{"compound": "RbK2InCl6", "space_group": "R3", "method": "r2SCAN+SOC", "energy separation of the spin-split valence bands [meV]": 18, "valence-band spin-splitting strength αv [eV Å]": 0.08, "magnitude of the conduction-band spin splitting [meV]": 0.00}